Simulation summary

Task: estimate the HSE06 hybrid DFT result for Tl3GaF6 (space group C2/m).
Answer: theoretical band gap 4.6 eV

Task: estimate the HSE06 hybrid DFT result for monoclinic CaGe2O5.
Answer: theoretical band gap 4.6 eV

Q: What does HSE06 hybrid DFT give for RbNaS (space group P4/nmm)?
A: The theoretical band gap is 3.5 eV.

Task: estimate the r2SCAN+U result for MgMnSi2O6 (space group C2/c).
Answer: theoretical band gap 3.8 eV

Task: estimate the r2SCAN+U result for Li4Mn3O8 (space group F222).
Answer: theoretical band gap 1.1 eV

Task: estimate the r2SCAN+U result for Rb2Ti3F14 (space group P-6).
Answer: theoretical band gap 5.0 eV

Task: estimate the r2SCAN+D4 result for trigonal Bi2Ge2Te5.
Answer: theoretical band gap 0.8 eV

Q: What does HSE06 hybrid DFT give for molybdenum nitride trichloride (space group P-1)?
A: The theoretical band gap is 2.7 eV.

Task: estimate the r2SCANh result for Al3CrO6 (space group R3).
Answer: theoretical band gap 5.1 eV

Task: estimate the HSE06 hybrid DFT result for Pb2BeF6 (space group P-3m1).
Answer: theoretical band gap 6.4 eV

Task: estimate the HSE06 hybrid DFT result for NaMoF4 (space group P2_1/c).
Answer: theoretical band gap 4.0 eV

Task: estimate the HSE06 hybrid DFT result for Au2ICl (space group I41md).
Answer: theoretical band gap 2.7 eV

Q: What does HSE06 hybrid DFT give for CsZnP (space group P4/nmm)?
A: The theoretical band gap is 0.8 eV.

Q: What does r2SCAN meta-GGA give for cesium tin iodide (space group Pnma)?
A: The theoretical band gap is 0.9 eV.

Q: What does r2SCAN+rVV10 give for Cs4Sn3Br12 (space group P4/m) (non-spin-polarized)?
A: The theoretical band gap is 0.0 eV.

Q: What does r2SCAN+rVV10 give for NiMnF6 (space group R-3)?
A: The theoretical band gap is 1.9 eV.

Q: What does GW (G0W0 from r2SCAN) give for lithium tetrafluoroborate (space group Cmcm)?
A: The theoretical band gap is 14.6 eV.

Q: What does r2SCAN+rVV10 give for Tl4ZrO4 (space group P4_2/m)?
A: The theoretical band gap is 1.8 eV.

Q: What does HSE06 hybrid DFT give for Rb2LiInF6 (space group Fm-3m)?
A: The theoretical band gap is 7.8 eV.

Task: estimate the HSE06 hybrid DFT result for ordered Bi2Te1.5Se1.5 (space group Pmn2_1).
Answer: theoretical band gap 1.0 eV

Q: What does HSE06 hybrid DFT give for KAlTe2 (space group C2/c)?
A: The theoretical band gap is 2.8 eV.

Task: estimate the r2SCAN meta-GGA result for YFe2H3 (space group R-3m).
Answer: theoretical band gap 0.0 eV

Q: What does HSE06 hybrid DFT give for FeOCl (space group Pca21)?
A: The theoretical band gap is 3.4 eV.
Experiment gives FeOCl (Pmmn) a band gap of 1.9 eV.

Task: estimate the DFT (PBE) result for AlCrS3 (space group C2).
Answer: theoretical band gap 0.6 eV

Task: estimate the r2SCAN meta-GGA result for ordered NaAsSe1.5S0.5 (space group P1).
Answer: theoretical band gap 1.4 eV

Task: estimate the r2SCAN+rVV10 result for Bi2O3 (space group Fd-3m).
Answer: theoretical band gap 3.0 eV
In the lab, Bi2O3 (phase not stated) shows a band gap of 2.8 eV (300 K, direct).

Q: What does HSE06 hybrid DFT give for PtBrCl (space group R-3m)?
A: The theoretical band gap is 2.8 eV.

Task: estimate the DFT (PBE) result for Zr3Pd4Bi4 (space group P-43m).
Answer: theoretical band gap 0.4 eV

Q: What does HSE06 hybrid DFT give for RbCd2Zn2Sb3 (space group R-3m)?
A: The theoretical band gap is 0.5 eV.

Q: What does HSE06 hybrid DFT give for Li2CaSi (space group P6_3/mmc)?
A: The theoretical band gap is 0.4 eV.

Task: estimate the HSE06 hybrid DFT result for germylrubidium (space group P2_1/m).
Answer: theoretical band gap 3.1 eV

Task: estimate the HSE06 hybrid DFT result for LiRhTiO4 (space group Pm).
Answer: theoretical band gap 2.4 eV